First-principles data

- pristine (0001) face of the α polymorph of Al2O3, ordered monolayer of the carboxylic acid C11H5F17O2 (R-COOH → RCOO* + H*, R = 1H,1H,2H,2H-perfluorodecyl, H* on a surface anion): optB88-vdW on rev-vdW-DF2 geometries (remark: this kind of calculation missed its lab check; at one density or more, includes a rearrangement of the surface; at one density or more, a surface atom has sunk, which raises the work function, and another form may be as low) most stable coverage by energy per molecule (among 2.04, 2.56 and 3.41) 2.04 molecules/nm²
- crystalline germanium (Fd-3m) with 8.1×10²⁰ cm⁻³ of indium impurities occupying 1.85% of the lattice sites, periodic neutral impurities, r2SCAN lattice of the undoped host: r2SCAN (remark: not checked against measurements) calculated shift in band-gap energy when only the dopants' lattice strain is included -0.031 eV
- cyclo[C(CH3)CH2CH2CH2CH] adsorbed on Sc/Si-terminated ScSi(010) (axes c < a < b): r2SCAN+rVV10//rev-vdW-DF2 (remark: the same calculation in rev-vdW-DF2 missed its lab check on binding energies; the program warned about an electronic state) Gibbs adsorption energy within the harmonic approximation at 200 °C and 10 Pa 0.34 eV, Gibbs adsorption energy within the harmonic approximation at 300 °C and 10 Pa 0.60 eV, Gibbs adsorption energy within the harmonic approximation at 400 °C and 10 Pa 0.85 eV
- NEt3 adsorbed on bare θ-TaN(0001), ending in Ta, molecular adsorption, coverage 1.12 nm⁻²: r2SCAN+rVV10 (remark: the surface is metastable, as it has a lower form) Bader net charge on the adsorbed molecule or its fragments -0.17 e, ΔΦ_ads -1.88 eV
- extra Zn atom in amorphous fluorosilicate glass (SiOF) with 7% F, defect charge 0, energetically preferred site of each cell, arithmetic mean over cells: r2SCAN (remark: the glass is a bond-switching model) Bader partial charge of zinc 0.10 e, spin moment of the whole cell (N↑ − N↓) 0 μ_B
- gaseous GeH3F, name: fluorogermane: ωB97M-V without VV10//ωB97X-D3(BJ) μ_tot 2.26 D
- GaN(0001) with co-adsorbed H on surrounding sites, reaction OH* + H* → O* + H2(g) (elimination from an adsorbed fragment; the group's H leaves with the other site's H) at two neighbouring top atoms (Ga-OH and Ga-H), θ(H) = 3/4, in-plane cell area 1.05 nm²: r2SCAN+rVV10 (remark: not checked against measurements; the surface rearranged as it relaxed) reaction energy to the separated products 1.26 eV, ΔE_rxn (adsorbed products, before desorption) 1.14 eV, desorption energy of the gas-phase product 0.11 eV
- H2S on the (0001) face of β-Si3N4 carrying 6.0 Si–H and 6.0 NH per square nanometre, molecular adsorption, coverage 0.67 nm⁻²: rev-vdW-DF2//r2SCAN+rVV10 (remark: not checked against measurements) adsorption energy, negative when adsorption is favourable -0.25 eV